Compound & Case & Theory & Remark & Distance between the two bonded nitrogen atoms [Å] & Wavenumber of the highest harmonic normal mode of the defect in a frozen host [1/cm] & Mean QTAIM charge of those N atoms [e] \\
\hline
N$_2$ interstitial in melt-quenched amorphous InGaZnO$_4$ (quench rate: 270 K/ps) & charge 0, as an N2 molecule, with N bonded to no metal, and N bonded to In at 2.52 Å & r2SCAN & a learned potential made the glass & 1.095 & 2376 & -0.05 \\